First-principles data

When Rh(CH2CHCH2)(CO)2* + O* → Rh(CH2CHCH2)(CO)* + CO2* on Rh(211) (7.5 O/nm² precoverage) (in-plane cell area 1.07 nm²) is calculated with rev-vdW-DF2 (remark: the layer rearranges into a higher form than its reference, and a lower one may exist; the barrier may be too low, as DFT didn't follow the whole path; DFT didn't follow the whole path), the r(Rh···O) of the scissile bond in the transition structure is 2.36 angstrom, the forming C-O bond distance at the TS is 1.92 angstrom, the transition-state imaginary-mode wavenumber with immobile slab atoms, sign dropped is 383 1/cm, the Bader charge on the adsorbate in the transition state (net) is -0.59 e and the ΔZPE‡ (forward) is -0.04 eV.